Formula	Symmetry	System	Method	Remark	Electron band mass [m_0]
MgIn2HfO6	P-3m1	-	GGA-PBEsol	-	0.29
AlGa2InO6	Cm	-	GGA-PBE	-	0.26
Al3Ga2Sb5	Cm	(001) plane strained biaxially by -4.5%	GGA-PBE	-	0.14
Cd2Zn2S3Se	P3m1	+3.6% uniaxial strain along [1-100], other dimensions held	PBE+D3(BJ)	-	0.13
Al3BN4	P-43m	+1.2% biaxial strain in the (001) plane	GGA-PBEsol	-	0.48
Bi4K2S7	C2/c	-	r2SCAN meta-GGA	-	0.98
TiSiO4	P2	[010] axis strained uniaxially by -1.2%	PBEsol+U	-	1.82
ZnPbS2	Cm	(010) plane strained biaxially by -1.5%	GGA-PBEsol	-	0.44
PbSnGe2Se4	Pm	(001) plane strained biaxially by +2.25%	DFT-LDA	doubtful	0.27
AlIn2P2As	P3m1	(0001) plane strained biaxially by -3%	DFT-LDA	-	0.07
CuAu-ordered AlGaAs2	-	[100] axis strained uniaxially by +1.5%	DFT-LDA	-	0.14
Mo3WTe8	Pmm2	[001] axis strained uniaxially by +2%	rev-vdW-DF2	doubtful	0.51
PdSeS	P2_1/c	(010) plane strained biaxially by -1.6%	GGA-PBEsol	doubtful: the gap is so narrow that the bands may be inverted	0.43
VCdAgO4	Pnma	[001] axis strained uniaxially by -1.2%	GGA-PBE	-	0.93
CdZnMg2O4	P-4m2	[110] axis strained uniaxially by +2%	PBE+D3	-	0.25
Ge3HfTi2O9	P4mm	-	r2SCAN meta-GGA	-	0.42
GeSiO4	P2_1	applied [001]–[010] shear of +1.5%	GGA-PBE	-	0.59
AlGa2ScS6	Cm	pressurized to 3 GPa	GGA-PBE	-	0.47
MoWO6	P2_1	+2.25% strain along the [100] axis, no transverse cell relaxation	r2SCAN meta-GGA	doubtful	0.54
W2Mo2Se7Te	P3m1	+3% biaxial strain in the (0001) plane, other dimensions held	GFN1-xTB (tight binding)	-	1.04
Ga3PAs2	I-4m2	-	GGA-PBEsol	-	0.05
ZrHf2Sr3O9	P4/mmm	(001) plane strained biaxially by +3%	optB88-vdW	-	0.54
GeSi6C7	R3m	+1% strain along the [11-20] axis, no transverse cell relaxation	GGA-PBE	-	0.42
WTeMo2O12	P4	(100) plane strained biaxially by -2.25%	r2SCAN meta-GGA	doubtful	0.26
Al2GaP3	P3m1	(0001) plane strained biaxially by -0.8%	PBEsol+D3	-	0.32
CsKGe2Br6	Pm	-1% uniaxial strain along [100]	r2SCAN meta-GGA	-	0.58
AlSc2InN4	P-4m2	(001) plane strained biaxially by +1.5%	r2SCAN meta-GGA	-	0.31
Ga3InO6	R3	(0001) plane strained biaxially by -1.5%	WC	-	0.23
AgLiS	P4/nmm	-	GGA-PBEsol	-	0.17
W2Mo2S5Se3	Cm	+4.5% shear strain between [001] and [010]	GFN1-xTB (tight binding)	-	0.88
smithsonite (ZnCO3)	R-3c	-3% biaxial strain in the (10-10) plane	GGA-PBE	-	0.69
SnZrPb2O6	Amm2	-	r2SCAN meta-GGA	-	0.47